DFT results

| Crystal | Symmetry | Case | Theory | Remark | Result |
|---|---|---|---|---|---|
| Pd-Cu-Sn compound Pd9CuSn2 | P4/mmm, #123 | - | SOGGA | - | mean density of states in a window of roughly ±0.4 eV centred on EF 0.829 states/eV per atom |
| hafnium tungsten oxide (HfWO4) | P4/nmm, #129 | - | DFT (r2SCAN) | - | mean density of states in a window of roughly ±0.4 eV centred on EF 0.684 states/eV per atom |
| Nb3W6Ta2Mo | Immm | - | DFT (r2SCAN) | - | mean density of states in a window of roughly ±0.4 eV centred on EF 0.577 states/eV per atom |
| iron germanide (Fe4Ge) | I4/m, #87 | spin spiral with a rotation angle of 120° | DFT-PBEsol | - | mean density of states in a window of roughly ±0.4 eV centred on EF 1.535 states/eV per atom; highest spin moment of any atom 1.671 μ_B; relative energy ΔE (FM start = 0) 254.2 meV per Fe atom |
| Zr2Hf2S5Te3 | Pm, #6 | - | r²SCAN+D3(BJ) | - | mean density of states in a window of roughly ±0.4 eV centred on EF 0.150 states/eV per atom |
| Ti-Fe-Pd compound Ti2FePd9 | P4/mmm, #123 | +4.5% shear deformation between [001] and [100] | HSE12s | - | mean density of states in a window of roughly ±0.4 eV centred on EF 0.196 states/eV per atom; spin polarization near the Fermi level 8.29 %; highest spin moment of any atom 4.111 μ_B |
| Ti-Co-Ni compound Ti3Co2Ni | C2/c, #15 | -1.5% [001] uniaxial strain | DFT (r2SCAN) | - | mean density of states in a window of roughly ±0.4 eV centred on EF 0.604 states/eV per atom; ΔE vs. the undeformed cell 2.289 meV/atom; uniaxial stress (+ tensile, − compressive) -3.343 GPa |
| SrRuO3 | Pnma | +1.5% shear strain between [100] and [010] | DFT-PBEsol | - | mean density of states in a window of roughly ±0.4 eV centred on EF 0.834 states/eV per atom; ΔE vs. the undeformed cell 0.540 meV/atom; shear stress σs 0.992 GPa |
| tantalum selenide (TaSe5) | Cmcm, #63 | ε_biax = +1% in the (100) plane, all other strains zero | r²SCAN+D3(BJ) | - | mean density of states in a window of roughly ±0.4 eV centred on EF 0.330 states/eV per atom; ΔE vs. the undeformed cell 1.114 meV/atom; mean biaxial stress (tension positive) 0.681 GPa |
| titanium molybdenum tungsten oxide (TiMoWO9) | P4mm, #99 | - | optB88-vdW+U | - | mean density of states in a window of roughly ±0.4 eV centred on EF 0.525 states/eV per atom; highest spin moment of any atom 0.000 μ_B |
| ordered Sr1.5Ca1.5Zn | Pmma, #51 | - | DFT-PBEsol | - | mean density of states in a window of roughly ±0.4 eV centred on EF 0.987 states/eV per atom |
| Mn-Ni compound MnNi5 | Imm2, #44 | - | DFT-PBEsol | not the ground state | mean density of states in a window of roughly ±0.4 eV centred on EF 1.696 states/eV per atom; spin polarization near the Fermi level -16.81 %; highest spin moment of any atom 2.888 μ_B |